trimethylsilylated amorphous SiO$_{2}$ (2.1 OSi(CH3)3 nm⁻², 2.1 OH nm⁻²), etch step (*O)3Si(OSi(CH3)3) + HF(g) + HF(g) → (*O)3SiF + HF(g) + Si(CH3)3(OH)(g) (HF replacing OSi(CH3)3, with a second HF as the proton's relay), Si site with initial Si-O bond lengths of 1.59, 1.61, 1.65 and 1.65 Å, cleavage of the 1.59 Å bond, 1.45 nm² surface cell by HSE06-D3(BJ)//r2SCAN+rVV10 (remark: r2SCAN+rVV10 missed its lab check on barriers; one patch of a glass that a learned potential made; one site of one small amorphous model) → activation barrier (from the adsorbed state) 1.03 eV, transition-state energy (relative to the separated reactants) 0.15 eV, overall barrier (largest rise from any state to a later one, desorption included) 1.13 eV